DFT results

Task: estimate the HSE06-D3(BJ)//r2SCAN+rVV10 result for the reaction MoF6 → MoF5* + F* at a full inhibitor layer of (dimethylamino)trimethylsilane (bound by SiMe3(NMe2) + H* → SiC3H9* + C2H7N; 2.8 per nm²) on a-SiO2 with a surface OH coverage of 4.1 per nm² (1.45 nm² periodic slab model) (remark: not checked against measurements; from a constrained structure, not a true saddle; includes a rearrangement of the surface; one patch of a glass that a learned potential made; the slab has a lower form).
Answer: ΔETS (vs. separated reactants) 0.84 eV and barrier height measured from the adsorbed state 1.21 eV